Simulation summary

| crystal | case | theory | remark | initial-state average ICOHP of the back bonds to Si left unbroken, for surface Si that gains 1 added I neighbours [eV] | mean ICOHP per intact Si–Si back bond in the modified surface, surface Si carrying 1 added I [eV] |
|---|---|---|---|---|---|
| Si(111), with one H on each top Si atom, after replacing 2.6 H per nm² by I | 1.15 nm² cell | r2SCAN+rVV10 | from a provisional projection | -5.55 | -5.54 |